DFT results

Task: estimate the LAK result for a neutral Nb vacancy (VNb) in NbHf₂CN₂ (space group P3m1) (24-atom cell).
Answer: DOS near EF (about ±0.4 eV) 0.162 states/eV per atom

Q: What does DFT (PBEsol) give for Pt substituting for Fe in YFe2Si2 (space group I4/mmm) (1 in 10)?
A: The DOS near EF (about ±0.4 eV) is 0.730 states/eV per atom.

Q: What does DFT (r2SCAN) give for In₆N₅P (space group P3m1)?
A: The DOS near EF (about ±0.4 eV) is 0.056 states/eV per atom.

Task: estimate the DFT (PBE) result for Ga incorporated on the Si sublattice (GaSi) (6-fold site) in PtIrSi₂ (space group P2₁/m) (6.25% Ga).
Answer: DOS near EF (about ±0.4 eV) 0.176 states/eV per atom

Task: estimate the DFT-LDA result for O incorporated on the N sublattice (ON) (site 1 of 6) in W₅TaN₆ (space group P3m1) (16.7% O).
Answer: DOS near EF (about ±0.4 eV) 0.680 states/eV per atom

Q: What does DFT (r2SCAN) give for GaCo₄Mn₂Si (space group R-3m)?
A: The DOS near EF (about ±0.4 eV) is 0.411 states/eV per atom, the spin polarization near the Fermi level is 59.22 % and the max. atomic spin moment ms is 2.933 μB.

Q: What does DFT (PBE) give for a neutral As vacancy (site 1 of 2) in Sn4As3 (space group R-3m) (28-atom cell)?
A: The DOS near EF (about ±0.4 eV) is 0.354 states/eV per atom.

Q: What does PW91 give for Cd incorporated on the Ga sublattice (CdGa) in A15 GaNb₃ (space group Pm-3n) (12.5% Cd)?
A: The DOS near EF (about ±0.4 eV) is 1.226 states/eV per atom.

Q: What does DFT (PBEsol) give for NbTiSr₂O₆ (space group I4/m)?
A: The DOS near EF (about ±0.4 eV) is 0.206 states/eV per atom.

Task: estimate the DFT (PBE) result for As incorporated on the Ge sublattice (AsGe) (next to 5 Ge, 3 Nb and 2 Ta) in NbTa₂Ge₆ (space group C222) (1 in 24).
Answer: DOS near EF (about ±0.4 eV) 0.348 states/eV per atom

Q: What does r2SCAN+D3(BJ)-ATM give for a neutral Y vacancy in YAl2 (space group Fd-3m) (48-atom cell) (remark: doubtful: the average over energy may be far from the value at the Fermi level itself, and can even change the other way)?
A: The DOS near EF (about ±0.4 eV) is 0.466 states/eV per atom.

Q: What does DFT (PBEsol) give for Rb₂SbCl₆ (space group Fm-3m) (remark: doubtful)?
A: The DOS near EF (about ±0.4 eV) is 0.247 states/eV per atom.